Simulation summary

a free-standing (110) film of 4 cation layers cut from α-PbO2-type (Pbcn) GeO2, indexed on a 4.3 × 5.3 × 4.8 Å cell, with 3 H2O taken up on each face per 33 Å² cell / r2SCAN+rVV10 (remark: not checked against measurements; some molecules are loosely bound and turn easily; sensitive to the arrangement of H; the k-mesh can miss a band edge) / mean electron affinity χ of the two faces, referenced to the bulk conduction band minimum: 5.09 eV
Al(C2H5)3 adsorbed on Al/Rh-terminated RhAl(110) precovered with 3.0 CH2CHCH2 per nm², 1.01 nm² cell / RPBE//rev-vdW-DF2 (remark: the same calculation in rev-vdW-DF2 missed its lab check on clean surfaces; it may split as it lands) / adsorbate binding energy (negative = attractive): 0.92 eV / adsorption energy penalty vs. the clean surface (positive = weaker binding): 1.08 eV
polar orthorhombic (Pca21) HfO2 with Y on 6.25% of the cation sites and compensating vacancies on 1.56% of the O sites, (111) film at +3% biaxial strain, one quasi-random Hf30Y2O63 cell, uniform polarization reversal with oxygen crossing the cation planes, through Pbcm / DFT (PBEsol) (remark: not checked against measurements) / energy barrier to polarisation reversal, ΔEb: 182.4 meV per formula unit / reaction energy of polarization switching, E_final − E_initial, without dopant rearrangement: -4.7 meV per formula unit / spontaneous polarization Ps (half the switched charge along c): 74.1 μC cm⁻²
tetragonal SrTiO3 (I4/mcm, no. 140), Au_Ti center, charge 0, spin 1/2, about C1 symmetry, nucleus: O with 1 Ti at 1.97 Å, 1 Au at 1.99 Å and 3 Sr at 2.59 to 2.91 Å, 1.99 Å from the atom with the most spin / DD-PBE0 on HSE06 geometries (remark: this charge is never the stable one; some of the distortion may be the host's own) / ¹⁷O isotropic hyperfine coupling constant: -12.4 MHz / anisotropic ¹⁷O hyperfine coupling constant b (A∥ = a + 2b): -4.27 MHz / e²qQ/h for ¹⁷O: -8.30 MHz / Voronoi atomic spin population ρ: 0.022 electrons